Computed values

Crystal & Symmetry & Theory & Magnetic moment per atom [μB per atom] \\
\hline
K4Ac3PuS8 & R-3m & r²SCAN+rVV10 & 0.31 \\